| formula | symmetry | theory | net magnetic moment μ [μ_B/atom] |
|---|---|---|---|
| Ba$_4$Ti$_3$Si$_3$O$_{16}$ | Cm | r2SCAN | 0.00 |
| CuZn$_3$GaS$_5$ | C222$_1$ | r2SCAN | 0.00 |
| GaSeBr | P6$_3$mc | HSE06+D3 | 0.00 |
| LiTaN2 | R-3m | optB86b-vdW | 0.00 |
| TlMoO$_2$F$_3$ | P2$_1$ | r2SCAN | 0.00 |
| Sr$_2$MgAs$_2$ | Cmc2$_1$ | r²SCAN+rVV10 | 0.00 |
| Mg$_4$Nb$_2$O$_9$ | P$\bar{3}$c1 | r2SCAN | 0.00 |
| ScSiS | P4/nmm | r2SCAN | 0.00 |